DFT results

RPBE gives ordered Ni2Ge0.5Si0.5 [P-6m2] (remark: doubtful: it includes the strain energy of another functional's geometry) an E_form of -0.3 eV atom⁻¹.
SevenNet-l3i5 (machine-learned potential) predicts that palladium platinum nickel silicide (PdPtNi2Si4) [Pm] has an E_form of -0.5 eV atom⁻¹.